Simulation summary

GeV(BO₃)₂ (R3̄) / r2SCAN+U / distance between the nearest boron and oxygen atoms 1.38 Å / distance between the nearest germanium and oxygen atoms 1.90 Å / distance between the nearest vanadium and oxygen atoms 2.17 Å